Calculated properties

orthorhombic Ga₆AlAsSb₆ [Imm2, no. 44], point defect Alᵢ⁰, 28-atom simulation cell, with respect to the elemental phases
functional: PBEsol
defect formation energy: 2.01 eV

orthorhombic ZrPdSb [Pnma, no. 62], point defect v_Pd⁰, 24-atom simulation cell, with respect to the elemental phases
functional: LDA
remark: doubtful: it includes the strain energy of another functional's geometry
defect formation energy: 1.20 eV

orthorhombic Ga₂Al₃P₃Sb₂ [Imm2, no. 44], point defect P_Ga⁰, 30-atom simulation cell, with respect to the elemental phases
functional: PBEsol
remark: doubtful: it relaxed to a cell whose proportions differ from the given one's by over 8%
defect formation energy: 2.14 eV

tetragonal Mg₆GaSn [P4/mmm, no. 123], point defect Cᵢ⁰, 32-atom simulation cell, with respect to the elemental phases
functional: SCAN+rVV10
remark: doubtful: it includes the strain energy of another functional's geometry
defect formation energy: 0.33 eV

tetragonal Sc₂Ag₃ [I4/mmm, no. 139], point defect v_Sc⁰, Sc-rich environment, 25 atoms per supercell
functional: PBEsol
defect formation energy: 2.33 eV

tetragonal LaPdZnGe₂ [I4̄m2, no. 119], point defect Zn_Pd⁰, 25-atom simulation cell, with respect to the elemental phases
functional: r2SCAN
defect formation energy: 1.13 eV

tetragonal CdPbAs₂ [I4̄2d, no. 122], point defect v_Cd⁰, 32-atom simulation cell, with respect to the elemental phases
functional: MACE-MPA-0 (machine-learned potential)
defect formation energy: 1.68 eV

HfTa3Nb2N6 [P3m1], neutral Nb vacancy (site 2 of 2), 48-atom cell, from the pure elements
functional: PET-MAD-S 1.6 (machine-learned potential)
defect formation energy: 1.64 eV